## ordered ZrPtGe$_{0.5}$Si$_{0.5}$ in R3m, (11$\bar{2}$0) facet, 4.4 Å film
DFT-PBE results
electron affinity: 3.83 eV

## V$_{2}$C in P$\bar{3}$m1, (10$\bar{1}$0) facet, 5.0 Å film
DFT-PBEsol results
E$_{vac}$ − E$_{F}$: 3.43 eV

## Ni$_{2}$Pt in P$\bar{3}$m1
SevenNet-l3i5 (machine-learned potential) results
volume: 13.0 Å3/atom

## FeCo4ZnO8 in R3m
DFT-PBEsol results
E$_{form}$: -1.22 eV per atom

## Zn2SeTe in R3m, neutral Te-on-Se antisite, 28-atom cell
HSE06@PBE results
calculated width of the largest electronic gap close to E$_{F}$: 1.711 eV
calculated electronic gap between occupied and empty levels: 1.711 eV
experimental value: undoped ZnSe0.5Te0.5 (alloy, F-43m): band gap 2.12 eV

## HfSnSi$_{2}$O$_{8}$ in Imm2
HSE06@PBE results
calculated energy gap: 4.48 eV

## TiSiGe in P2/c, neutral V$_{Si}$, 24-atom cell
DFT-PBEsol results
density of states within about 0.4 eV of the Fermi energy: 0.526 states/eV per atom

## Sn$_{3}$ZrS$_{4}$Se$_{4}$ in P3m1, Sb$_{S}$ (site 1 of 4), 1 in 12
PBE+D3(BJ) results
length of lattice vector a: 3.733 angstrom
c lattice constant: 23.89 angstrom
⟨d$_{NN}$⟩ (dopant site, 3-fold coordination): 2.921 angstrom
change in cell volume per atom: 1.153 %

## TiWSe$_{2}$Te$_{2}$ in P$\bar{6}$m2, neutral F$_{i}$, 24-atom cell, from the pure elements
rev-vdW-DF2 results
energy of formation: -1.61 eV

## MnCr2S4 in I41/amd
DFT-PBE results
length of lattice vector a: 7.102 angstrom
c lattice constant: 10.04 angstrom

## Si4Ge3C in P-43m, Al substituting for Si, 1 in 16
DFT-PBE results
remark: doubtful
density of states within about 0.4 eV of the Fermi energy: 0.165 states/eV per atom

## LiMg2Pt in Fm-3m, (110) surface, 9.0 Å film
DFT-PBE results
density of states within about 0.2 eV of the Fermi energy: 0.433 states/eV per atom